DFT results

At the rev-vdW-DF2//r2SCAN+rVV10 level, a neutral N atom on As's site in clean (110) face of AlAs (1.36 nm² surface cell) (remark: r2SCAN+rVV10 missed its lab check) shows a segregation energy from the sixth atomic layer to the top atomic layer (negative if favourable) of -0.35 eV, a segregation energy from the sixth atomic layer to the second atomic layer (negative if favourable) of -0.34 eV, a segregation energy from the sixth atomic layer to the third atomic layer (negative if favourable) of 0.10 eV and a segregation energy from the sixth atomic layer to the fourth atomic layer (negative if favourable) of -0.05 eV.